Simulation summary

NdTeCl (P4/nmm) / SCAN+rVV10 / heat of formation -2.17 eV atom⁻¹
Pt-Co-Ni-Al compound Pt2CoNi4Al7 (Pm) / TPSS (remark: doubtful: it includes the strain energy of another functional's geometry) / heat of formation -0.72 eV atom⁻¹
CdHgSSe (P3m1) / LDA / heat of formation -0.44 eV atom⁻¹
zirconium titanium tin oxide Zr2TiSnO8 (C222) / r²SCAN / heat of formation -3.15 eV atom⁻¹
La-Co-Ni compound La3Co2Ni4 (C2/m) / r2SCAN+rVV10 / heat of formation -0.09 eV atom⁻¹
K2HfH2F4 (Amm2) / PBEsol / heat of formation -2.38 eV atom⁻¹
NaZnCdInS4 (Cm) / vdW-DF-cx / heat of formation -0.84 eV atom⁻¹
lanthanum iridium oxide LaIr2O6 (P-31m) / r²SCAN / heat of formation -1.67 eV atom⁻¹
Be2SnGeP4 (I-4) / PBEsol / heat of formation -0.25 eV atom⁻¹
strontium lead tin oxide SrPbSn2O6 (I-42m) / PBEsol / heat of formation -1.92 eV atom⁻¹
CsTl3Cd2Ti2O8 (P-4) / LDA (remark: doubtful: it includes the strain energy of another functional's geometry) / heat of formation -1.88 eV atom⁻¹
niobium chromium carbide Nb3Cr3C (Fd-3m) / HSE06 / heat of formation 0.19 eV atom⁻¹
SnGe3O4 (P1) / r2SCAN+rVV10 / heat of formation -1.34 eV atom⁻¹
Hf-Au-Zn compound HfAu2Zn (Fm-3m) / WC (remark: doubtful: it includes the strain energy of another functional's geometry) / heat of formation -0.47 eV atom⁻¹
HfZr3C2 (P-3m1) / PBEsol / heat of formation -0.66 eV atom⁻¹
Ti-Pd compound TiPd7 (I4/mmm) / HSE06 (remark: doubtful: it includes the strain energy of another functional's geometry) / heat of formation -0.48 eV atom⁻¹
bismuth sulfide BiS2 (C2/m) / PET-OMAD-S+D3(BJ) (machine-learned potential) / heat of formation -0.49 eV atom⁻¹
Nb4Ru4CN3 (I4mm) / GAM / heat of formation -0.14 eV atom⁻¹
Zr2S3Se (C2/m) / rVV10 / heat of formation -1.59 eV atom⁻¹
SnSiBi2Te6 (P31m) / r2SCAN+rVV10 / heat of formation -0.20 eV atom⁻¹
Y-Hg compound YHg3 (P6_3/mmc) / r2SCAN+SOC (remark: doubtful: it includes the strain energy of another functional's geometry) / heat of formation -0.51 eV atom⁻¹
tantalum niobium vanadium nitride Ta2NbVN4 (P-6m2) / MS-B86bl (remark: doubtful: it includes the strain energy of another functional's geometry) / heat of formation -1.01 eV atom⁻¹
tantalum niobium sulfide TaNbS4 (C2/m) / PET-OMat-S (machine-learned potential) (remark: doubtful: it includes the strain energy of another functional's geometry) / heat of formation -1.03 eV atom⁻¹
Ba-Sr-Mg-La compound BaSr8MgLa2 (Imm2) / SevenNet-l3i5 (machine-learned potential) / heat of formation 0.10 eV atom⁻¹